At the r2SCAN meta-GGA level, cubic Mo₃Cr [Fm3̄m, no. 225] shows a mean Bader basin volume (Mo) of 15.8 Å³ and a mean Bader basin volume (Cr) of 11.6 Å³. According to r2SCAN meta-GGA, CrMnRhZn [F-43m] has a mean Bader basin volume (Cr) of 12.1 Å³, a mean Bader basin volume (Mn) of 11.9 Å³, a mean Bader basin volume (Rh) of 18.9 Å³ and a mean Bader basin volume (Zn) of 12.6 Å³. At the r2SCAN meta-GGA level, tetragonal Sr₂Ag₃ZnGe₄ [P4̄m2, no. 115] shows a mean Bader basin volume (Sr) of 19.2 Å³, a mean Bader basin volume (Ag) of 22.2 Å³, a mean Bader basin volume (Zn) of 17.0 Å³ and a mean Bader basin volume (Ge) of 23.0 Å³. At the r2SCAN meta-GGA level, hexagonal U₂Ga₃Al [P6₃/mmc, no. 194] shows a mean Bader basin volume (U) of 22.0 Å³, a mean Bader basin volume (Ga) of 19.6 Å³ and a mean Bader basin volume (Al) of 11.9 Å³.